DFT results

[GGA-PBEsol] cubic hafnium(IV) nitride [I-43d], uniaxially strained by -3% along [110]: lowest optical phonon frequency at Γ (imaginary shown as negative) = 101.7 cm-1
[HSE06] MoZr3Hf2N6 [P-62m]: E_f = -1.53 eV/atom